Crystal, Symmetry, Method, Remark, Result
tetragonal Rb2Ca2PAs, "P4mm, no. 99", PBEsol, without LO-TO splitting, highest-frequency Γ mode without LO–TO splitting 240 1/cm
rhombohedral GaInS2, "R3m, no. 160", r²SCAN, -, cell volume per atom 21.8 Å³/atom